Simulation summary

harmonic transition-state theory on r2SCAN+rVV10//rev-vdW-DF2 run on the reaction Ru(EtCp)(dmpd)* + H* → Ru(dmpd)* + EtCpH* on Ru(10-15), EtCpH: 1-ethylcyclopentadiene, dmpd: 2,4-dimethylpentadienyl (remark: the same calculation in rev-vdW-DF2 missed its lab check on barriers; the path may rise further; the barrier may be far too high, as the path may not begin at the reactant's lowest pose; only an estimate, as no saddle converged) finished: log10 of the forward rate constant in s⁻¹ (200 °C, per site at unit coverages) = -6.8, log10 of the forward rate constant in s⁻¹ (300 °C, per site at unit coverages) = -3.3, log10 of the forward rate constant in s⁻¹ (400 °C, per site at unit coverages) = -0.9, log10 of the backward rate constant in s⁻¹ (300 °C, per site at unit coverages) = -15.0
harmonic transition-state theory on rev-vdW-DF2 run on elementary step MoO2Cl2* → MoO2Cl* + Cl* on NH-covered Mo(110) with 7.1 preadsorbed NH per nm², lateral cell area: 1.12 nm² (remark: this method missed its lab check on clean surfaces' barriers; the layer rearranges into a higher form than its reference, and a lower one may exist; an adsorbed state may be short-lived; it may split as it lands; the layer has a lower arrangement that the search missed; the search may have missed a lower arrangement of the layer; may be too fast, as any rise to the separated fragments isn't counted) finished: log10 of the forward rate constant in s⁻¹ (200 °C) = 10.0, log10 of the forward rate constant in s⁻¹ (300 °C) = 10.5, log10 of the forward rate constant in s⁻¹ (400 °C) = 10.9